We ran rev-vdW-DF2 on the reaction Ru(acac)2* → Ru(acac)* + acac* on Ru/Si-terminated CsCl-type RuSi(110) (acac: acetylacetonate) (remark: this method missed its lab check; the surface itself rearranges; DFT didn't follow the whole path) and found that its energy barrier for the surface reaction from the adsorbed initial state is 0.99 eV. When the reaction RuH(PF2)2(PF3)2* → RuH(PF2)(PF3)2* + PF2* on Ru(0001) is calculated with r2SCAN+rVV10//rev-vdW-DF2 (remark: the same calculation in rev-vdW-DF2 missed its lab check; a bond is so stretched that an adsorbate may be little more than its pieces; the saddle has no imaginary mode on a rigid slab; the path may not begin at the reactant's pose), the energy barrier for the surface reaction from the adsorbed initial state is 0.20 eV. We ran optB88-vdW//rev-vdW-DF2 on bond cleavage in adsorbed AlH$_3$(N(CH$_3$)$_3$) yielding the adsorbates AlH$_3$ and N(CH$_3$)$_3$ on aluminum-terminated RuAl(100) (remark: the same calculation in rev-vdW-DF2 missed its lab check) and found that its energy barrier for the surface reaction from the adsorbed initial state is 0.74 eV and its transition-state energy referenced to the vapor-phase reactant is -1.33 eV. We ran rev-vdW-DF2 on the surface reaction Mo((CH$_3$)$_3$CN)(NH$_3$)(ads) → Mo(NH$_3$)(ads) + (CH$_3$)$_3$CN(ads) on Mo/N-terminated β-Mo$_2$N(001) (remark: this method missed its lab check; the program warned about an electronic state; the barrier may be too low, as DFT didn't follow the whole path) and found that its energy barrier for the surface reaction from the adsorbed initial state is 0.96 eV. We ran rev-vdW-DF2 on the elementary step chain-C6* → 2 CCC* over Mo(321) (chain-C6: a chain of bare carbon atoms) (remark: this method missed its lab check) and found that its energy barrier for the surface reaction from the adsorbed initial state is 0.90 eV. We ran RPBE//rev-vdW-DF2 on the reaction Rh(CO)4* → Rh(CO)3* + CO* on Rh(111) precovered with 4.0 CO per nm² (1.01 nm² cell) (remark: a ligand is bound by another atom than usual) and found that its energy barrier for the surface reaction from the adsorbed initial state is 0.01 eV. We ran RPBE//rev-vdW-DF2 on the elementary step SiBr$_3$N(CH$_3$)$_2$* + * → SiBr$_2$N(CH$_3$)$_2$* + Br* on tetragonal MoSi$_2$(112) with Si termination (remark: the reactant is unbound in this method, so this means little) and found that its energy barrier for the surface reaction from the adsorbed initial state is 0.68 eV. When the fragmentation of adsorbed CH$_2$CH into CH$_2$ and CH adspecies on Si-terminated TiSi$_2$(111), Strukturbericht C54 is calculated with RPBE//rev-vdW-DF2, the energy barrier for the surface reaction from the adsorbed initial state is 1.10 eV. We ran r2SCAN+rVV10//rev-vdW-DF2 on Al(CH$_2$CHCH$_2$)(C$_2$H$_5$)$_2$* → Al(C$_2$H$_5$)$_2$* + CH$_2$CHCH$_2$* on Al/Rh-terminated RhAl(110) (remark: the same calculation in rev-vdW-DF2 missed its lab check) and found that its energy barrier for the surface reaction from the adsorbed initial state is 0.20 eV and its transition-state energy referenced to the vapor-phase reactant is -2.48 eV. When the reaction NiCp2* → Ni(cyclo[CCHCHCHCH])(Cp)* + H* on Ni/Si-terminated NiSi(111) is calculated with RPBE//rev-vdW-DF2, the energy barrier for the surface reaction from the adsorbed initial state is 1.13 eV and the transition-state energy referenced to the vapor-phase reactant is 0.46 eV. When the reaction AlCpCl2* → AlCpCl* + Cl* on Al-terminated Al3Ti(110) is calculated with r2SCAN+rVV10//rev-vdW-DF2 (remark: the same calculation in rev-vdW-DF2 missed its lab check), the energy barrier for the surface reaction from the adsorbed initial state is 0.20 eV and the transition-state energy referenced to the vapor-phase reactant is -1.94 eV. When the reaction HCN* → CH* + N* on Si-terminated IrSi(011) (axes b < a < c) is calculated with r2SCAN+rVV10//rev-vdW-DF2 (remark: the same calculation in rev-vdW-DF2 missed its lab check; a much lower path may exist), the energy barrier for the surface reaction from the adsorbed initial state is 2.47 eV and the transition-state energy referenced to the vapor-phase reactant is 0.90 eV. When the reaction Pt(CH3)2(Cp)* → Pt(CH3)2* + (Cp)* on Si-terminated PtSi(011) (axes b < a < c) is calculated with r2SCAN+rVV10//rev-vdW-DF2 (remark: the same calculation in rev-vdW-DF2 missed its lab check; the barrier may be far too high, as the path may not begin at the reactant's lowest pose), the energy barrier for the surface reaction from the adsorbed initial state is 0.35 eV. When the decomposition of adsorbed SiCl$_2$N(C(CH$_3$)(NCH$_3$))(CH$_3$) to adsorbed N,N'-dimethylacetamidinate and adsorbed SiCl$_2$ over the Co/Si-terminated (100) surface of CoSi (Me-amd: N,N'-dimethylacetamidinate) is calculated with optB88-vdW//rev-vdW-DF2 (remark: the same calculation in rev-vdW-DF2 missed its lab check), the energy barrier for the surface reaction from the adsorbed initial state is 0.53 eV. We ran r2SCAN+rVV10//rev-vdW-DF2 on the elementary step SiHOH* + * → SiOH* + H* on tetragonal WSi$_2$(112) with Si termination (remark: the same calculation in rev-vdW-DF2 missed its lab check; the barrier may be too low, as DFT didn't follow the whole path) and found that its energy barrier for the surface reaction from the adsorbed initial state is 0.72 eV. We ran optB88-vdW//rev-vdW-DF2 on AlCl2F* → AlClF* + Cl* on Al/Ni-terminated NiAl(110) (remark: the same calculation in rev-vdW-DF2 missed its lab check) and found that its energy barrier for the surface reaction from the adsorbed initial state is 0.38 eV and its transition-state energy referenced to the vapor-phase reactant is -1.45 eV. When the reaction Al(N(CH3)2)2(MeCp)* → Al(N(CH3)2)2* + (MeCp)* on Al/Sc-terminated Al3Sc(111) is calculated with r2SCAN+rVV10//rev-vdW-DF2 (remark: the same calculation in rev-vdW-DF2 missed its lab check), the energy barrier for the surface reaction from the adsorbed initial state is 0.39 eV and the transition-state energy referenced to the vapor-phase reactant is -1.84 eV. We ran r2SCAN+rVV10//rev-vdW-DF2 on dissociation of adsorbed N$_2$ into 2 N adatoms on the Si-terminated CoSi$_2$(111) surface (remark: the same calculation in rev-vdW-DF2 missed its lab check; the surface itself rearranges; a much lower path may exist) and found that its energy barrier for the surface reaction from the adsorbed initial state is 2.14 eV and its transition-state energy referenced to the vapor-phase reactant is 2.04 eV. When CCCC* → 2 C2* on Al/Co-terminated CoAl(110) is calculated with rev-vdW-DF2 (remark: this method missed its lab check), the energy barrier for the surface reaction from the adsorbed initial state is 1.62 eV. When SiF$_2$CH$_3$(a) → CH$_3$(a) + SiF$_2$(a) at the Si-terminated Mo$_3$Si(110) surface is calculated with rev-vdW-DF2 (remark: this method missed its lab check), the energy barrier for the surface reaction from the adsorbed initial state is 0.70 eV. When P2(ads) → 2 P(ads) on Ir(211) is calculated with rev-vdW-DF2 (remark: this method missed its lab check; a pose with a barely broken bond is lower), the energy barrier for the surface reaction from the adsorbed initial state is 0.02 eV. When the dissociation step OH(a) → H(a) + O(a) on Ni$_2$Si(100) (δ phase, Ni termination, b < a < c) is calculated with RPBE//rev-vdW-DF2, the energy barrier for the surface reaction from the adsorbed initial state is 1.28 eV. We ran RPBE//rev-vdW-DF2 on the loss of one Cl atom from adsorbed AlH$_3$Cl to the W(110) surface, leaving AlH$_3$* and Cl* and found that its energy barrier for the surface reaction from the adsorbed initial state is 0.67 eV. We ran optB88-vdW//rev-vdW-DF2 on the reaction cyclo[C(O)CCHCHCH]* → CHCHCHCCO* on Cu(111) (remark: the same calculation in rev-vdW-DF2 missed its lab check) and found that its energy barrier for the surface reaction from the adsorbed initial state is 1.41 eV. We ran optB88-vdW//rev-vdW-DF2 on the reaction cyclo[C(CHCH)CCCHCH]* → cyclo[C(CH)CCCHCH]* + CH* on Si-terminated NiSi2(111) (remark: the same calculation in rev-vdW-DF2 missed its lab check; the surface itself rearranges) and found that its energy barrier for the surface reaction from the adsorbed initial state is 1.81 eV. We ran RPBE//rev-vdW-DF2 on the reaction Hf(cyclo[CCHCHCHCH])* → Hf* + cyclo[CCHCHCHCH]* on Hf/N-terminated HfN(100) (remark: the program warned about an electronic state; DFT didn't follow the whole path) and found that its energy barrier for the surface reaction from the adsorbed initial state is 2.41 eV. When the reaction Ti(N(CH3)2)(NH3)* → Ti(HN(CH3)2)(NH2)* on N/Ti-terminated TiN(100) is calculated with rev-vdW-DF2 (remark: this method missed its lab check), the energy barrier for the surface reaction from the adsorbed initial state is 1.17 eV. When the reaction ZrCl3* → ZrCl2* + Cl* on Si-terminated ZrSi2(021) (axes c < a < b) is calculated with RPBE//rev-vdW-DF2, the energy barrier for the surface reaction from the adsorbed initial state is 0.94 eV. When the loss of one H atom from adsorbed CH$_3$CH$_2$CH$_2$C to the Ni(111) surface, leaving CH$_3$CH$_2$CHC* and H* is calculated with optB88-vdW//rev-vdW-DF2 (remark: the same calculation in rev-vdW-DF2 missed its lab check), the energy barrier for the surface reaction from the adsorbed initial state is 0.85 eV. When the reaction AlHI2* → AlI2* + H* on Al-terminated γ-TiAl(110) is calculated with r2SCAN+rVV10//rev-vdW-DF2 (remark: the same calculation in rev-vdW-DF2 missed its lab check; the slab's lower magnetic state isn't used), the energy barrier for the surface reaction from the adsorbed initial state is 0.18 eV and the transition-state energy referenced to the vapor-phase reactant is -2.31 eV.